trigonal Cd1 S3 Zn2 (space group P3m1), As_S (next to 1 Cd and 3 Zn), 8.33% As doping by DFT (PBE) → unit-cell edge length a 3.952 Å, unit-cell parameter c 9.892 Å, mean distance between the dopant and its 4 nearest neighbours 2.497 Å, relative variation of the volume per atom 1.096 %
zinc-blende GaN (space group F-43m), (110) surface, 8.0 Å film by hybrid DFT (HSE06) → E_vac − E_CBM 3.92 eV; vs observed: GaN (P63mc): electron affinity 4.1 eV (n-type)
Bi4 Ge1 Se8 Sn1, Pb_Bi (site 3 of 4) in a sheet, 12.5% Pb doping by DFT-LDA (remark: doubtful) → total magnetic moment per cell 0.007 Bohr magnetons, maximum site-projected spin moment 0.001 Bohr magnetons
tetragonal ordered AlP₀.₈As₀.₂ (space group I-4) by DFT (r2SCAN) → unit-cell edge length a 8.714 Å, unit-cell parameter c 5.512 Å
hexagonal Bi1 Mn1(10-10) (space group P6₃/mmc), thickness t = 7.5 Å by WC → DOS within ~0.2 eV of EF 0.487 states/eV per atom, spin polarisation in the vicinity of the Fermi level -15.56 %, maximum site-projected spin moment 3.760 Bohr magnetons
rhombohedral C4 Nb1 Si3 (space group R3m), neutral Nb_Si (site 1 of 3), 32-atom supercell by DFT (PBEsol) (remark: doubtful: the average over energy may be far from the value at the Fermi level itself, and can even change the other way) → DOS within ~0.4 eV of EF 0.324 states/eV per atom
4H-Ag (space group P63/mmc), (0001) surface, 7.0 Å film by SCC-DFTB (tight binding) → γ_surf 1.11 J m-2; vs observed: Ag (Fm-3m): mean surface energy 1.13 J/m² (solid-vapor interface)
monoclinic S4 Ta1 W1 (space group Pm), two-dimensional (2D) nanosheet, 2 ML by r2SCAN+D3(BJ) → DOS within ~0.2 eV of EF 0.379 states/eV per atom
orthorhombic Ir1 Ru2 (space group Immm) by MACE-MPA-0 (machine-learned potential) → ΔEf 0.02 eV/atom
fcc Al(111), thickness t = 11.6 Å by MS2 → γ_surf 0.99 J m-2; vs observed: Al (fcc, Fm-3m): mean surface energy 1.169 J/m² (polycrystal, ultrasonic measurement)
tetragonal FeTe, two-dimensional (2D) nanosheet, 1L by SevenNet-l3i5 (machine-learned potential) (remark: doubtful: it includes the strain energy of another functional's geometry) → ΔEf -0.08 eV/atom
hexagonal C1 Si1(10-10) (space group P6₃/mmc), thickness t = 7.4 Å by MACE-MPA-0 (machine-learned potential) → γ_surf 1.65 J m-2; vs observed: C1 Si1 (hexagonal, P63mc): mean surface energy 3 J/m²
monoclinic Hf2 N7 Ti5 (space group C2/m) by r2SCAN+rVV10 → DOS within ~0.4 eV of EF 0.385 states/eV per atom
monoclinic Pt3 S2 Se4 (space group C2/m), two-dimensional (2D) nanosheet, 1L by DFT-LDA → E_vac − E_CBM 4.62 eV
CuAu-I-type GaSb₀.₅As₀.₅ by DFT (PBE) → theoretical density 5.207 g cm⁻³, average nearest-neighbor distance 2.564 Å, avg. distance from As to its 4 NNs 2.534 Å, avg. distance from Sb to its 4 NNs 2.652 Å
hexagonal Mo1 Ta1 Te4 (space group P-6m2) by r2SCAN+rVV10 → DOS within ~0.4 eV of EF 0.406 states/eV per atom
cubic Cd4 O3 S1 (space group Pm-3m) by DFT (PBEsol) (remark: doubtful: the cell and its end members may not have kept one structure) → mixing energy relative to CdO and CdS in the Fm-3m structure 141.8 meV atom⁻¹
orthorhombic Al2 O3 (space group Pnnm) by DFT (PBE) → ΔEf -2.94 eV/atom; vs observed: Al2 O3 (phase not stated): formation enthalpy -1676 kJ/mol (298.15 K)
monoclinic Cd1 S1 Se1 Te2 Zn3 (space group Cm), neutral Se_Te, relative to the pure elements, supercell of 32 atoms by PET-OMat-S+D3(BJ) (machine-learned potential) → E_form -0.54 eV
orthorhombic Ag2 Ba1 S4 Sn1(001) (space group I222), thickness t = 4.2 Å by DFT (PBE) → E_vac − E_VBM 5.71 eV
TiSnS3Se (space group P3m1), P substituting for Se, 1 in 4 by MACE-MPA-0 (machine-learned potential) (remark: doubtful: it includes the strain energy of another functional's geometry) → substitutional energy 1.66 eV
β-Cr₂N by DFT-LDA → DOS within ~0.4 eV of EF 1.028 states/eV per atom
tetragonal Co2 Fe3 Ni1 (space group P4/mmm) by DFT (PBE) → volume 11.5 Å³ per atom
trigonal S3 Ta1 Te1 W1 (space group P3m1) by r2SCAN+rVV10 → DOS within ~0.4 eV of EF 0.402 states/eV per atom